Calculated properties

When HfZr4CN4 (#166) (+4.5% uniaxial strain along [0001], other dimensions held) is calculated with DFT-LDA, the N(E) within ~0.2 eV of E_F is 0.297 states/eV per atom, the strain energy is 31.68 meV atom⁻¹ and the applied uniaxial stress (σ > 0 for tension) is 19.03 GPa.
We ran rVV10 on CoNi2Si6 (#164) and found that its N(E) within ~0.2 eV of E_F is 0.225 states/eV per atom.
We ran DFT (PBEsol) on Ni2GaAs (#26) (-2% biaxial strain in the (001) plane) and found that its N(E) within ~0.2 eV of E_F is 0.331 states/eV per atom, its strain energy is 5.844 meV atom⁻¹ and its ⟨σ_∥⟩ (tension positive) is -3.685 GPa.
When GaSbSeTe2 (Imm2) is calculated with PBE+D3 (remark: doubtful), the N(E) within ~0.2 eV of E_F is 0.343 states/eV per atom.
When Ti2MoN3 (#164) is calculated with rSCAN, the N(E) within ~0.2 eV of E_F is 0.499 states/eV per atom.
We ran PBEsol+SOC on Na4BaCS (#187) and found that its N(E) within ~0.2 eV of E_F is 0.312 states/eV per atom.
When La2ScTiO6 (P4/mmm) (at 8 GPa) is calculated with LAK, the N(E) within ~0.2 eV of E_F is 0.336 states/eV per atom and the near-E_F spin polarization is 46.77 %.
When PbGa (#221) is calculated with DFT (PBE), the N(E) within ~0.2 eV of E_F is 0.475 states/eV per atom and the average v_F is 13.38 10⁵ m/s.
When TiCrCo4 (#216) (-2.25% biaxial strain in the (001) plane) is calculated with PW91, the N(E) within ~0.2 eV of E_F is 1.405 states/eV per atom, the near-E_F spin polarization is -11.06 % and the maximum local spin moment is 2.695 Bohr magnetons.
We ran DFT (PBEsol) on IrPt7 (#65) (-1% biaxial strain in the (001) plane) and found that its N(E) within ~0.2 eV of E_F is 1.622 states/eV per atom, its strain energy is 3.055 meV atom⁻¹ and its ⟨σ_∥⟩ (tension positive) is -3.408 GPa.
When PtPd3Ge2Si2 (#6) is calculated with DFT (PBEsol), the N(E) within ~0.2 eV of E_F is 0.240 states/eV per atom.
When AsGaAlP3 (#156) is calculated with DFT (PBE), the N(E) within ~0.2 eV of E_F is 0.146 states/eV per atom.
When Ta3W2N5 (#38) is calculated with rSCAN, the N(E) within ~0.2 eV of E_F is 0.344 states/eV per atom.
We ran r2SCAN+rVV10 on MoGeSi (#63) (+2% biaxial strain in the (010) plane) (remark: doubtful) and found that its N(E) within ~0.2 eV of E_F is 0.090 states/eV per atom.
When Mg6CuSn (Amm2) (+3% biaxial strain in the (001) plane, other dimensions held) is calculated with DFT (PBE), the N(E) within ~0.2 eV of E_F is 0.418 states/eV per atom and the ⟨σ_∥⟩ (tension positive) is 2.534 GPa.
When CoPtAl5 (#8) is calculated with DFT (r2SCAN), the N(E) within ~0.2 eV of E_F is 0.351 states/eV per atom.